Computed values

Formula; Space group; Case; Theory; Remark; Result
amorphous InGaZnO_x (In/Ga/Zn molar ratio 2/1/3); -; "In atom (bonded to 6 O; 3.75 Å from the defect) at an O vacancy holding one H (charge -1; as H on metal; the missing O was bonded to 2 In and 2 Zn; nearest metals In at 2.2 Å, In at 2.3 Å, Zn at 2.4 Å, Ga at 2.9 Å and Zn at 3.0 Å)"; r2SCAN; "such values missed their lab check, which had only other elements; a learned potential made the glass; it may ionize in a larger cell; metals trap two of the electrons, and in HSE06 such forms are almost never as stable as charge +1; the sign means little, as η is near 1"; "¹¹⁵In NQCC (C_Q) -211 MHz; electric field gradient asymmetry parameter 1"
monoclinic HfO2; P21/c; In on Hf's site next to In on Hf's site, charge 0, atom: O with 1 O at 1.50 Å, 1 In at 2.16 Å and 1 Hf at 2.22 Å, 2.2 Å from the defect; r2SCAN; -; "O Bader charge q (ground state) -0.71 e; Bader charge difference Δq of O (defective minus pristine crystal) 0.58 e"
an N vacancy near the interface of SiO2 on Si3N4 (model 2); -; 0.0 Å into the amorphous Si3N4 from interface 1; TASK; "one site in one model; one charge is only metastable; the glass itself may hold the carrier; the defect moves or rebonds away from this site; its rebonding leaves an atom further out short of a bond; the same calculation in HSE06 missed its lab check"; (+2/+1) charge transition level above the VBM of amorphous Si3N4 -0.61 eV
aqueous conversion of [MoO(H3SiO4)(OH)2(H2O)2] (distorted octahedral, doublet, ligand bound by 1 O, protonated at O ×3) to [MoO(H3SiO4)(OH)2(H2O)] (trigonal bipyramidal, doublet, ligand bound by 1 O, protonated at O ×3); -; "balanced by liquid water; ligand, in any protonation state: silicate"; r²SCAN-D4/SMD//B3LYP-D4 with no outer waters; not checked against measurements; standard Gibbs energy change at 25 °C -4.6 kJ mol⁻¹
slab of Al0.25Ga0.75N with SiO2-covered polar faces; -; "N atom (bonded to 1 Al at 1.79 Å and 3 Ga at 1.88 to 2.24 Å; 2.2 Å from the defect's centre; 1.5 Å into the Al0.25Ga0.75N from the interface at the metal face (0001) of Al0.25Ga0.75N) at a Ga dangling bond (backed by three N) (charge -1; 0.2 Å into the Al0.25Ga0.75N from the interface at the metal face (0001) of Al0.25Ga0.75N) in a stack"; HSE06 ΔSCF; "atoms' shifts narrowly missed their lab check; one small model of the interface"; N 1s core-level shift relative to the mean binding energy inside defect-free Al0.25Ga0.75N -1.48 eV
rhombohedral lanthanum aluminium oxide; -; Sc atom occupying an Al lattice site (Sc_Al), global-minimum configuration found for each charge state; DD-r²SCAN; not checked against measurements; (0/1+) thermodynamic transition level above the valence band edge 0.52 eV
atomic phosphorus adlayer on the θ-CuAl2(101) surface with Al/Cu termination; -; cell cross-section 1.41 nm^2; rev-vdW-DF2; "the surface itself rearranges; may be far too high, as forms that rebuild the surface were set aside"; "work function Φ at 10.7 nm⁻² 4.89 eV; layer-averaged Bader charge of the adsorbates at a surface density of 10.7 nm⁻² -1.27 e; work function Φ at 12.8 nm⁻² 4.89 eV; layer-averaged Bader charge of the adsorbates at a surface density of 12.8 nm⁻² -1.11 e"
single Ru adatom at an A step (with a square microfacet), with Si in every third site of its edge, of Ru(0001); -; -; transition-state theory on PBEsol; "the same calculation in r2SCAN+rVV10 missed its lab check on barriers; functionals disagree on its spin; the added element's arrangement is assumed"; "per-path rate constant for hopping along the foot of the step at 25 °C 9.7e-10 s⁻¹; per-path rate constant for hopping along the foot of the step at 100 °C 2.4e-05 s⁻¹; per-path rate constant for hopping along the foot of the step at 250 °C 2.4 s⁻¹; per-path rate constant for hopping along the foot of the step at 400 °C 1400 s⁻¹"
EtOH adsorbed on bare 4H-SiC(11-20); -; coverage 0.93 per nm², reacted: split into C2H5O (on Si) and H (on C), 1 O-H bond opened; HSE06-D3//r²SCAN+rVV10; "the same calculation in r2SCAN+rVV10 missed its lab check; other products may be lower"; E_ads for reactive adsorption from the gas phase (negative if exothermic) -3.48 eV
Si-Si bond rupture of SiH2-Si under attack by F⁻ (with NH4⁺) in aqueous solution, on an edge of a ten-atom cage of silicon with H caps, as on a (100) face (cluster model); -; 1 M pre-complexed etchant, +3 explicit H2O, associative route; PBE0-D3(BJ)/SMD//B3LYP-D4; "this method missed its lab check; the change with temperature is unreliable"; per-bond log10 TST rate (rate in s⁻¹) for 1 M preassociated etchant at T = 80 °C -4.1
amorphous InGaZnO_x (In/Ga/Zn molar ratio 5/1/3); -; "Ga atom (bonded to 4 O; 3.74 Å from the defect) at an O vacancy (charge 0; the missing O was bonded to 4 In; nearest metals In at 1.8 Å, In at 1.9 Å, In at 1.9 Å, In at 3.6 Å and In at 3.7 Å)"; r2SCAN; "not checked against measurements; a learned potential made the glass; with the core hole its sign may differ"; "initial-state contribution to the Ga 1s binding energy shift from the average over Ga atoms in the defect-free film -0.05 eV; defect-induced initial-state shift in the Ga 1s binding energy of the same atom -0.16 eV"
gas-phase reaction InMe2(NiPr2) → InHMe2 + iPrN=CMe2; -; -; transition-state theory on ωB97M-V//PBE0-D3(BJ); not checked against measurements; "log10 of the HPL rate constant k∞ in s⁻¹ at 200 °C -0.5; log10 of the HPL rate constant k∞ in s⁻¹ at 300 °C 2.0"
Zr at an W site in a-W64B20N16; -; averaged over sites; RPBE on r²SCAN geometries; "not checked against measurements; a learned potential made the glass; some hops differ from the host atom's; sites were chosen for an easy hop of the host's atom"; impurity–vacancy binding energy with a neighboring V_W (positive values mean attraction) 0.73 eV
β-phase Si3N4(0001), clean and reconstructed; -; one impact of a neutral 15 eV Ar atom, incident along the surface normal, impact point 0.1 Å from the centre of the widest gap among the topmost atoms, path 0.24 Å from N at 1.7 Å below the top and 1.54 Å from Si at 1.9 Å below the top, substrate at 0 K, depths relative to the highest host atom, positive downward; r²SCAN molecular dynamics; one trajectory, not a mean; "depth of the impinging particle after 84.5 fs of simulation time -0.10 Å; depth of the impinging particle after 98.6 fs of simulation time -0.65 Å; depth of the impinging particle after 112.6 fs of simulation time -1.23 Å; depth of the impinging particle after 127.7 fs of simulation time -1.87 Å; depth of the impinging particle after 141.7 fs of simulation time -2.46 Å"
elemental silicon; -; substitutional W atom (W_Si), charge state -1, 1 unpaired electron, free-carrier scattering neglected, defect concentration 1 × 10²⁰ cm⁻³; r²SCAN + T-matrix and Boltzmann transport; "this method missed its lab check on dopants that give free carriers; leaves out scattering by the defect's spin or reorientation; sensitive to a small gap between the defect's levels"; "average phonon-defect scattering rate at 1 THz due to the mass difference only 1.1 ns⁻¹; average phonon-defect scattering rate at 1.5 THz due to the mass difference only 9.5 ns⁻¹; average phonon-defect scattering rate at 2 THz due to the mass difference only 96 ns⁻¹; average phonon-defect scattering rate at 3 THz due to the mass difference only 180 ns⁻¹; average phonon-defect scattering rate at 4 THz due to the mass difference only 78 ns⁻¹; average phonon-defect scattering rate at 6 THz due to the mass difference only 73 ns⁻¹"
TiO2 with an amorphous structure; -; reaction Ti-O + CH3OH → Ti-OCH3 + H-O of one molecule with one Ti-O bond, scission of a representative 1.95 Å bond, with 6 O around the attacked titanium and 3 Ti around the leaving oxygen, whose other bonds lie 107° and 135° from it; r²SCAN+rVV10; "a learned potential made the glass; other bonds change too; rough, as the saddle's unstable mode wasn't resolved; the attacked bond doesn't fully break; a higher saddle may lie on the way"; zero-point energy (ZPE) contribution to the transition state energy, referenced to the isolated molecule and the empty glass 0.11 eV